First-principles data

| compound | symmetry | system | experiment | functional | remark | result |
|---|---|---|---|---|---|---|
| In2YAlN4 | Pm | - | - | PBEsol | - | hole mass (harmonic mean over directions) 1.443 m_e; shear modulus (Hill average) 46.85 GPa; Young's modulus (Hill average) 126.3 GPa |
| y-Y2Si2O7 | - | +2% uniaxial strain along [100], other dimensions held | - | PBEsol | - | hole mass (harmonic mean over directions) 4.556 m_e; energy relative to the unstrained cell 2.496 meV/atom; uniaxial stress, positive in tension 3.260 GPa |
| MgCsCl3 | R-3m | - | - | LDA | - | hole mass (harmonic mean over directions) 1.415 m_e |
| Ti2Pb4Sb2O13 | Imm2 | +1.5% biaxial strain in the (100) plane | - | PBE | doubtful | hole mass (harmonic mean over directions) 0.921 m_e |
| ordered SrZr0.5Ti0.5O3 | P4/mbm | - | - | PBEsol | doubtful | hole mass (harmonic mean over directions) 1.033 m_e |
| Ge3TiO8 | Immm | on the lattice of Ge3SiO8 | - | PBE | - | hole mass (harmonic mean over directions) 1.417 m_e |
| anatase TiO2 | - | -1% biaxial strain in the (100) plane | unstrained TiO2 (anatase, I41/amd): hole mass = 0.8 m_e (298 K) | r²SCAN | - | hole mass (harmonic mean over directions) 1.440 m_e; energy relative to the unstrained cell 2.283 meV/atom; mean in-plane stress, positive in tension -3.295 GPa |
| ordered AlTe0.25Se0.5S0.25 | P3m1 | - | - | PBE+D3(BJ) | - | hole mass (harmonic mean over directions) 0.309 m_e; shear modulus (Hill average) 18.54 GPa; Young's modulus (Hill average) 46.23 GPa; elastic constant C11 90.15 GPa; elastic constant C12 23.72 GPa |